Computed values

| Formula | Symmetry | Theory | Remark | G₀W₀ quasiparticle conduction-band discontinuity at the lowest-energy face with respect to Si [eV] |
|---|---|---|---|---|
| Dy3NTe3 (11-1) surface | P2_1/c | band alignment in G0W0 (on r2SCAN's bands) | about 0.9 eV less on a face of like energy; 4f levels left out | 0.94 |